First-principles data

Compound, Functional, Electron density of states mass [m_e], Effective density of conduction states at 300 K [per cm³], Distance to the next conduction band [eV], Hole mass [m_e], Hole density of states mass [m_e], Effective density of valence states at 300 K [per cm³]
monoclinic copper germanium sulfide, r²SCAN, 0.14, 1.4e+18, 0.61, 0.67, 1.6, 5e+19